Sn2CS2 (I4/mmm) was studied in r2SCAN+rVV10, where its formation energy equals 0.46 eV atom⁻¹.
Mg4Zn4S5Se3 (R3m) was studied in PET-OMat-S (machine-learned potential), where its formation energy equals -1.04 eV atom⁻¹.
Within r2SCAN+rVV10, Ni3Fe (Fm-3m) (remark: doubtful: it includes the strain energy of another functional's geometry) is found to have a formation energy of 0.02 eV atom⁻¹.
alpha-cristobalite SiO2 was studied in r2SCAN+rVV10, where its formation energy equals -3.04 eV atom⁻¹. When it is measured, the formation enthalpy is -909 kJ/mol (α-cristobalite, 298 K).
In3Al2As3P2 (R3m) was studied in r2SCAN, where its formation energy equals -0.46 eV atom⁻¹.
Within SevenNet-0 (machine-learned potential), Zr2WTaSi4 (Pm) is found to have a formation energy of -0.65 eV atom⁻¹.
TlGaPAs (Pmm2) was studied in r2SCAN, where its formation energy equals -0.16 eV atom⁻¹.
An isolated sheet of SnPtS3Se was studied in r2SCAN (remark: doubtful: it includes the strain energy of another functional's geometry), where its formation energy equals -0.48 eV atom⁻¹.
Within PET-OMat-S (machine-learned potential), Hf5GaSn3 (P63/mcm) is found to have a formation energy of -0.48 eV atom⁻¹.
Within PET-OMat-S (machine-learned potential), Al2SbAs (P-4m2) is found to have a formation energy of -0.28 eV atom⁻¹.
SnGe (F-43m) was studied in r2SCAN (remark: doubtful: it includes the strain energy of another functional's geometry), where its formation energy equals 0.03 eV atom⁻¹.
Within LDA, ScBN2 (P-6m2) (remark: doubtful: it relaxed to a cell whose proportions differ from the given one's by over 8%) is found to have a formation energy of -0.17 eV atom⁻¹.
Li4CaCdSn2 (R-3m) was studied in MACE-MPA-0 (machine-learned potential), where its formation energy equals -0.40 eV atom⁻¹.
Within PBEsol, SnHf5N8 (F-43m) (remark: doubtful: it includes the strain energy of another functional's geometry) is found to have a formation energy of -1.48 eV atom⁻¹.
Co2PtNiSi4 (Pm) was studied in PBEsol, where its formation energy equals -0.63 eV atom⁻¹.
Within RPBE, Li3SbO4 (Pmn2_1) is found to have a formation energy of -1.66 eV atom⁻¹.